DFT results

InCdCsTe<sub>3</sub> (C2/c); r2SCAN+rVV10; average atomic basin volume of cesium from Bader analysis: 42.0 Å³; average atomic basin volume of cadmium from Bader analysis: 24.1 Å³; average atomic basin volume of indium from Bader analysis: 24.4 Å³; average atomic basin volume of tellurium from Bader analysis: 49.7 Å³
PrSF (P4/nmm); r2SCAN; sulfur electric field gradient (V<sub>zz</sub>): -2.60 ×10²¹ V/m²; asymmetry parameter η of the S EFG tensor: 0.00; magnitude of the S quadrupole coupling constant: 4.36 MHz; highest nuclear quadrupole resonance frequency of sulfur: 2.18 MHz; fluorine electric field gradient (V<sub>zz</sub>): 1.08 ×10²¹ V/m²; asymmetry parameter η of the F EFG tensor: 0.00
Sn<sub>3</sub>Rh<sub>2</sub>NiSc<sub>2</sub>La (Amm2); r2SCAN; ⟨ε<sub>2</sub>^inter⟩ (800–2500 nm): 26
Mo<sub>2</sub>TbKO<sub>8</sub> (Pbcn); r2SCAN shifted to the HSE06 gap; long-wavelength refractive index: 1.94; high-frequency dielectric constant: 3.78; index of refraction n for 589 nm light: 1.99; optical anisotropy Δn in the long-wavelength limit: 0.017; Δn(589 nm): 0.016; Abbe number V<sub>d</sub>: 29
Sr3Al4 (Immm); r2SCAN; resistivity–mean free path product along the worst axis: 48.5 ×10⁻¹⁶ Ω m²
V<sub>2</sub>NbBaO<sub>8</sub> (P-3m1); r2SCAN+U; width of the photon-energy range with hyperbolic dispersion: 0.17 eV; ⟨ε<sub>2</sub>^inter⟩ (800–2500 nm): 3.5
Sc<sub>8</sub>CTe<sub>3</sub>Se<sub>3</sub> (R-3m); r2SCAN; Fermi-level DOS including spin-orbit effects: 0.53 per eV per atom
Sr2PbPuO6 (P21/c); r2SCAN+U; Pb 6s electron count per atom (filled states): 1.8; lead 6s band centre (filled states only, valence band top at zero): -6.02 eV; Pb 6p electron count per atom (filled states): 1.0; lead 6p band centre (filled states only, valence band top at zero): -3.63 eV; Pu 6d electron count per atom (filled states): 1.7; plutonium 6d band centre (filled states only, valence band top at zero): -3.73 eV